We ran r²SCAN on Ca₃Pt₃In [Cmcm] and found that its Pt 5d PDOS per atom integrated over occupied states is 9.3, its occupied Pt 5d band centre relative to EF is -3.21 eV, its In 5s PDOS per atom integrated over occupied states is 1.5, its occupied In 5s band centre relative to EF is -5.97 eV, its In 5p PDOS per atom integrated over occupied states is 2.5 and its occupied In 5p band centre relative to EF is -3.05 eV.